Computed values

compound, symmetry, case, theory, remark, result
SnSi5, P3m1, -, GFN1-xTB (tight binding), -, shear modulus (Hill average) 35.68 GPa; Young's modulus (Hill average) 92.55 GPa; elastic constant C11 125.6 GPa; elastic constant C12 51.10 GPa; elastic constant C13 44.74 GPa; elastic constant C33 152.2 GPa
TlYS2, R-3m, -, PBE0@PBE, -, calculated band gap 2.8 eV
Y3In2N5, R-3m, -, DFT (PBE), -, density 6.705 g/cm³; mean distance to the nearest neighbour 2.407 Å; lattice constant a 3.450 Å; lattice constant c 40.83 Å; mean distance from the Y site to its 6 nearest neighbours 2.418 Å
NbWS2Se2, P-6m2, "+2% biaxial strain in the (0001) plane, other dimensions held", r2SCAN+rVV10, -, calculated band gap 0.0 eV
ordered Sn0.25Si0.75O2, C2, -1.5% uniaxial strain along [010], DFT (PBEsol), -, volume 15 Å³/atom
RuCoNiSi6, Imm2, -, PET-OMat-S (machine-learned potential), -, lowest optical phonon at the zone centre (negative if imaginary) 117.1 cm⁻¹
Ba2FeTaO6, Fm-3m, -, DFT (PBE), doubtful: the gap is so narrow that the bands may be inverted, hole mass (harmonic mean over directions) 0.704 m_e
ordered In0.5Ga0.5Te, P-6m2, -, r2SCAN+D3(BJ), -, volume 33 Å³/atom